{"formula": "La₃₅ScMo₆O₇₂", "sg": "No. 1", "xc": "DFT (r2SCAN)", "density [g/cc]": 6.07, "signed distance to the hull of all other phases (positive above) [meV per atom]": 17, "crystal binding energy relative to isolated atoms [eV per atom]": 6.77}
{"formula": "Nb₂VC₃", "sg": "No. 12", "xc": "DFT (r2SCAN)", "density [g/cc]": 7.15, "signed distance to the hull of all other phases (positive above) [meV per atom]": 75, "crystal binding energy relative to isolated atoms [eV per atom]": 7.29, "density of states at the Fermi level [per eV per atom]": 0.36}
{"formula": "NdCrB₄", "sg": "No. 55", "xc": "r2SCAN+rVV10", "density [g/cc]": 6.32, "signed distance to the hull of all other phases (positive above) [meV per atom]": -32, "density of states at the Fermi level [per eV per atom]": 0.05}
{"formula": "Ba₂LuCuO₄", "sg": "No. 123", "xc": "DFT (r2SCAN)", "density [g/cc]": 6.45, "signed distance to the hull of all other phases (positive above) [meV per atom]": 1, "crystal binding energy relative to isolated atoms [eV per atom]": 5.67}
{"formula": "Y₁₆CoSi₃₁", "sg": "No. 42", "xc": "DFT (r2SCAN)", "density [g/cc]": 4.27, "signed distance to the hull of all other phases (positive above) [meV per atom]": 81, "crystal binding energy relative to isolated atoms [eV per atom]": 5.07, "density of states at the Fermi level [per eV per atom]": 0.45}
{"formula": "Gd₇ScNb₈O₃₂", "sg": "No. 5", "xc": "DFT (r2SCAN)", "density [g/cc]": 6.66, "signed distance to the hull of all other phases (positive above) [meV per atom]": 11, "crystal binding energy relative to isolated atoms [eV per atom]": 7.03}
{"formula": "Fe2Zn3", "sg": "I4/mmm", "xc": "DFT (r2SCAN)", "density [g/cc]": 7.96, "signed distance to the hull of all other phases (positive above) [meV per atom]": 16, "crystal binding energy relative to isolated atoms [eV per atom]": 2.76, "density of states at the Fermi level [per eV per atom]": 0.39}
{"formula": "HfTiN", "sg": "No. 74", "xc": "DFT (r2SCAN)", "density [g/cc]": 9.44, "signed distance to the hull of all other phases (positive above) [meV per atom]": 18, "crystal binding energy relative to isolated atoms [eV per atom]": 6.67, "density of states at the Fermi level [per eV per atom]": 0.49}